Relaxed structures from a DFT study of cleavage through a sheet of V on Ru sites in the (0001) plane of Ru (P63/mmc); 3.95 V per nm² or 1 per 4 primitive cells of the plane, neutral cell, cut between atomic planes 2.13 Å apart

They can include metastable forms, forms that only their symmetry keeps from distorting, and reference structures, such as a clean host or a free molecule. Many lattices were held, and may come from another functional. Learned potentials proposed many of the starting structures, and made any amorphous part.

A slab (31 Ru and 1 V atoms, net moment 0.4 μB), relaxed in r2SCAN with the first 8 atoms held:
32
Lattice="5.4084 0 0 2.7042 4.6838 0 0 0 27.4" pbc="T T F"
Ru 1.353 0.78 12.641
Ru 4.057 0.78 12.641
Ru 2.705 3.122 12.641
Ru 5.409 3.122 12.641
Ru 2.705 1.561 14.771
Ru 5.409 1.561 14.771
Ru 4.057 3.903 14.771
Ru 6.762 3.903 14.771
Ru 2.706 1.561 6.337
Ru 5.409 1.561 6.337
Ru 4.057 3.903 6.34
Ru 6.762 3.903 6.337
Ru 1.353 0.779 8.377
Ru 4.057 0.78 8.379
Ru 2.706 3.123 8.377
Ru 5.409 3.123 8.377
Ru 2.706 1.561 10.519
Ru 5.409 1.561 10.519
Ru 4.057 3.903 10.516
Ru 6.762 3.903 10.519
Ru 1.353 0.763 16.88
Ru 4.057 0.78 16.895
Ru 2.72 3.131 16.88
Ru 5.394 3.131 16.88
Ru 2.72 1.552 19.038
Ru 5.394 1.552 19.038
Ru 4.057 3.903 19.05
Ru 6.762 3.921 19.038
V 4.057 0.78 21.016
Ru 1.353 0.781 21.09
Ru 2.705 3.122 21.09
Ru 5.41 3.122 21.09

A periodic cell of the crystal with a sheet of the guest (Ru31V), relaxed in r2SCAN:
{"group": "P-6m2", "cell": {"a": 5.408, "c": 16.992}, "sites": [["Ru", "1d", "1/3", "2/3", 0.5], ["Ru", "2g", 0, 0, 0.1246], ["Ru", "2g", 0, 0, 0.3748], ["Ru", "2h", "1/3", "2/3", 0.2493], ["Ru", "3j", 0.3301, 0.165, 0], ["Ru", "3k", 0.3326, 0.1663, 0.5], ["Ru", "6n", 0.0004, 0.5002, 0.3751], ["Ru", "6n", 0.0007, 0.5003, 0.1252], ["Ru", "6n", 0.3315, 0.1657, 0.2505], ["V", "1c", "1/3", "2/3", 0]]}
